DFT results

RaBe2P2 (I4/mmm) by r²SCAN+D3(BJ)-ATM => V/N 18.6 A^3/atom
CrTi2MoN4 (P3m1), Co substitutional on Cr, 1-in-4 replacement by DFT-PBEsol => substitution energy 2.13 eV
Sr2AgAuO4 (C2/m), Ca substitutional on Sr, 1-in-6 replacement by hybrid DFT (HSE06) (remark: doubtful: it includes the strain energy of another functional's geometry) => substitution energy -0.13 eV
Sr4Ni2AgAuAl8 (Cm) by DFT (r2SCAN) => density ρ 4.625 g cm⁻³, mean NN distance 2.643 angstrom, cell parameter a 8.354 angstrom, length of lattice vector b 14.68 angstrom, lattice constant c 6.150 angstrom, interaxial angle β in the conventional cell 109.8 °